Simulation summary

formula & space group & case & method & remark & energy relative to the most stable step site [eV] \\
\hline
cubic rhodium (Rh) & No. 225 & atomic hydrogen adsorbed on the (111) surface, (332) vicinal, unreconstructed, terrace width 12.3 Å, close-packed B-type step with a triangular microfacet, H in the step fcc-hollow site at 8.0 Å of step per H, coordinated to 1 Rh at the base of the step and 2 Rh on the terrace & DFT (PBEsol) & not checked against measurements; on a coarse k-mesh; may be a saddle & 0.16 \\
hexagonal ruthenium (Ru) & No. 194 & atomic phosphorus adsorbed on the (0001) surface, P adsorbed in an fcc hollow at the close-packed B-type step ({111}-like microfacet) and coordinated to 2 edge and 1 terrace Ru, one adsorbate per 8.1 Å of step, unreconstructed stepped (01$\bar{1}$9) surface, alternating A- and B-type steps, average terrace width 10.5 Å & DFT (PBEsol) & not checked against measurements; on a coarse k-mesh; may be a saddle & 0.65 \\
cubic aluminum (Al) & No. 225 & atomic hydrogen adsorbed on the (111) surface, unreconstructed (332) vicinal face with 13.1 Å terraces, one hydrogen atom per 8.5 Å of close-packed B ledge (triangular microfacet), in an fcc hollow at the ledge, attached to 2 Al in the terrace and 1 at the ledge's foot & DFT (PBEsol) & not checked against measurements; on a coarse k-mesh; may be a saddle & 0.17 \\